Simulation summary

| Formula | Symmetry | Case | Theory | Remark | log₁₀ c_v for 50% H trapping at 100 °C (c_v in vacancies per host atom) | log₁₀ c_v for 50% H trapping at 400 °C (c_v in vacancies per host atom) | log₁₀ c_v for 50% H trapping at 800 °C (c_v in vacancies per host atom) |
|---|---|---|---|---|---|---|---|
| Ta4N5 | I4/m | bound H–vacancy pair, with the vacancy on the N site,, lowest-energy N site | r2SCAN+rVV10 on rescaled r2SCAN geometries | not checked against measurements | -21.3 | -11.8 | -7.5 |